DFT results

| compound | case | functional | remark | energy change on moving the solute from a substitutional site in bulk W to the segregation site [eV] |
|---|---|---|---|---|
| Cl segregated to the coincidence interface between W(001) and TiN(001) | solute replacing the most compressed W atom, one per 0.80 nm², 8:9 surface-cell coincidence, 45° rotation, strain on TiN -0.2% and -0.2% | DFT-r2SCAN | not checked against measurements; an idealized interface, with no sites tried inside the TiN | -3.87 |
| Ta at the bcc W Σ5 (310)[001] symmetric tilt GB | solute at the most compressed W site of the GB, 1 atom per 0.79 nm² | DFT-r2SCAN | this method missed its lab check | 0.09 |